First-principles data

PBEsol run on orthorhombic Cu1 In1 S2 (space group Pnma) finished: calculated band gap Eg = 0.2 eV; vs experiment: Cu1 In1 S2 (chalcopyrite, I-42d): band gap = 1.53 eV (300 K)
HSE06 run on BaZn2Sb2 (space group P-3m1), (11-20) surface, 9.1 Å film finished: calculated band gap Eg = 1.2 eV
HISS run on SrCuAs, (11-20) film, about 8 Å thick (on the ordered crystal's own axes) finished: calculated minimum direct band gap = 1.076 eV
r²SCAN+D3(BJ)-ATM run on monoclinic Cd1 S3 Se1 Zn3 (space group Cm), neutral point defect O_i, pure-element reservoirs, 32-atom supercell finished: formation energy E_f = 0.2 eV
WC run on Ti2VGe6 (space group C222), (001) surface, 6.7 Å film (remark: doubtful: it includes the strain energy of another functional's geometry) finished: surface energy per unit area = 1.7 J m-2
r²SCAN+rVV10 run on monoclinic F2 Mn1 S6 (space group C2/m), 2D sheet, N = 2 layers (remark: not the ground state) finished: cleaving energy = 0.4 J m-2
HSE06 run on tetragonal S2 Se1 Zn3 (space group I-4m2), neutral point defect S_Se, 30-atom simulation cell finished: calculated largest eigenvalue gap in the neighborhood of the Fermi level = 2.892 eV, calculated E_LUMO − E_HOMO = 2.892 eV
LDA run on monoclinic B20 Na3 (space group P2/m), point defect F_B (site 2 of 6), substitution level 1/40 finished: DOS near EF (about ±0.4 eV) = 0.086 states/eV per atom
HSE06 run on perovskite InCrO3 (100), film thickness 10.7 Å (remark: not the ground state) finished: calculated band gap Eg = 2.2 eV
LDA run on orthorhombic Mo1 S8 W1 Zr2 (space group Pmm2), neutral point defect V_S (next to 1 W and 2 Zr), pure-element reservoirs, 24-atom supercell (remark: doubtful: it includes the strain energy of another functional's geometry) finished: formation energy E_f = 2.7 eV
HSE06 run on triclinic CaGe2O5, point defect Se_O (site 3 of 5), doped with 5% selenium finished: calculated largest eigenvalue gap in the neighborhood of the Fermi level = 3.677 eV, calculated E_LUMO − E_HOMO = 3.677 eV
PBEsol run on tetragonal Ga1 La1 N1 Pt1 (space group P4/nmm), neutral point defect V_Pt, pure-element reservoirs, 32-atom supercell finished: formation energy E_f = 2.2 eV
MACE-MPA-0 (machine-learned potential) run on orthorhombic Ta2 Ti2 Zn1 (010) (space group Fmmm), film thickness 8.7 Å finished: surface energy per unit area = 1.7 J m-2
PBEsol run on hexagonal P1 Te1 Y2 (11-20) (space group P6_3/mmc), film thickness 8.1 Å finished: E_vac − EF = 3.5 eV
PBEsol run on tetragonal C3 Nb1 Ta1 V1 (110) (space group I4mm), film thickness 8.7 Å finished: E_vac − EF = 3.8 eV
optB88-vdW run on tetragonal Nb1 Ni1 (110) (space group P4/mmm), film thickness 5.7 Å finished: E_vac − EF = 4.4 eV